Calculated properties

## Ga₂ScY₃Se₆ (Cm)
MACE-MPA-0 (machine-learned potential) results
GH: 27.80 GPa
Young's modulus (Voigt–Reuss–Hill average): 71.12 GPa
maximum zone-centre phonon frequency ω_max of the modelled cell: 172.8 1/cm
ΔH_mix relative to YScSe₂ (R3m) and YGaSe₂ (R3m): 11.98 meV/atom
Poisson's ratio (Voigt–Reuss–Hill average): 0.279
longitudinal wave velocity of the polycrystalline aggregate: 4.173 km s⁻¹